DFT-PBEsol gives Cu4Sn2Te5S [P1, no. 1] an average bond length from Te to its 4 closest atoms of 2.648 angstrom. DFT (LDA) gives Ba4Se3Te [Pmmm] a compression modulus of 43 GPa. MACE-MPA-0 (machine-learned potential) predicts that Mn2Ga [I4/mmm, no. 139] has a volume of 12 Å^3/atom. hybrid DFT (HSE06) gives a Sr2ZnPBi(010) slab [P21/m, no. 11] (4.5 Å thin film) an average nearest-neighbor distance of 2.561 angstrom, a film thickness measured between the outermost atomic centers of 2.640 angstrom and a smallest interatomic separation of 2.210 angstrom. r2SCAN+rVV10 gives Sn-site Fe in Ruddlesden–Popper Ba3Sn2O7 (on 1 of 4 sublattice sites) (remark: doubtful: it includes the strain energy of another functional's geometry) an energy of substitution of 1.8 eV. MACE-MPA-0 (machine-learned potential) predicts that Cs2IrCl4IBr [I4mm, no. 107] has an isotropic shear modulus μ (Hill approximation) of 4.96 GPa, a polycrystalline Young's modulus (Hill) of 12.60 GPa, a highest zone-center phonon frequency of the computed cell of 287.8 cm-1, a mixing enthalpy with respect to I4/mmm Cs2IrCl4Br2 and I4/mmm Cs2IrCl4I2 of 1.879 meV per atom, a Poisson's ratio (Hill) of 0.271 and a polycrystalline longitudinal elastic wave velocity v_l of 1.959 km s⁻¹. hybrid DFT (HSE06) predicts that the (100) surface of Ca2MgAsSb [Cmc21] (4.4 Å film) has a theoretical E_g (direct) of 1.020 eV. r2SCAN+D3(BJ)-ATM gives a Mg3Au2In(101) slab [P4/mmm, no. 123] (6.3 Å thin film) (remark: doubtful: it includes the strain energy of another functional's geometry) a surface energy σ of 1.1 J/m2. DFT-PBEsol predicts that a BaSn5Te6(010) slab [C2/m, no. 12] (13.6 Å thin film) has a surface energy σ of 0.4 J/m2. r2SCAN+SOC predicts that the (101) surface of Pt5PdCu4 [P4/mmm] (10.8 Å film) (remark: doubtful) has a near-Fermi-level density of states (DOS, window half-width ≈ 0.2 eV) of 1.051 states/eV per atom. DFT-PBEsol predicts that a La4YIn5(110) slab [P4/mmm, no. 123] (10.8 Å thin film) has a work function φ of 3.0 eV. BEEF-vdW gives the neutral Al self-interstitial in Sr2Pt2GaAl [C2/c, no. 15] (24 atoms per supercell, pure elements as reference) (remark: doubtful: it includes the strain energy of another functional's geometry) a defect formation energy of 2.1 eV. DFT-PBEsol predicts that Ti4MnSe8 [F-43m, no. 216] (remark: without LO-TO splitting) has a highest phonon wavenumber at q = 0 (without LO–TO splitting) of 299 cm-1. DFT (LDA) predicts that a β-SrHN(010) slab (3.9 Å thin film) (remark: doubtful: it includes the strain energy of another functional's geometry) has a surface energy σ of 0.8 J/m2. DFT (r2SCAN) predicts that the (110) surface of Mn2FePdNi2 [P4mm] (7.7 Å film) has an average nearest-neighbor distance of 2.467 angstrom, a film thickness measured between the outermost atomic centers of 6.292 angstrom and a smallest interatomic separation of 2.372 angstrom. SG4 gives Ba-site Ca in BaYCu2Ge2 [P-3m1, no. 164] (on 1 of 4 sublattice sites) a near-Fermi-level density of states (DOS, window half-width ≈ 0.4 eV) of 0.412 states/eV per atom.